First-principles data

a Si dangling bond (backed by two N and one O) with B in place of the Si near the interface of Si2N2O on Si(001) (3.5 Å into the amorphous Si2N2O from interface 1) was studied in r2SCAN meta-GGA (remark: one site in one model; shallow levels aren't counted), where its q for all E_F within the Si band gap equals 0.00 e.
B on Si's site near the interface of SiO2 on Si(001) (model 2) (2.8 Å into the Si from interface 1) was studied in r2SCAN meta-GGA (remark: one site in one model; shallow levels aren't counted; includes a wider rearrangement of the stack), where its q for all E_F within the Si band gap equals -1 e.
nitrogen vacancy near the interface of silicon (001) with Si3N4 (2.1 Å from interface 1 on the amorphous Si3N4 side) was studied in HSE06 hybrid DFT (remark: one site in one model; shallow levels aren't counted; the defect moves or rebonds away from this site), where its q for all E_F within the Si band gap equals 1 e.
Within TASK, In on Si's site near the interface of Si4O5N2 on Si(001) (3.4 Å into the Si from interface 1) (remark: one site in one model; shallow levels aren't counted) is found to have a q for all E_F within the Si band gap of -1 e.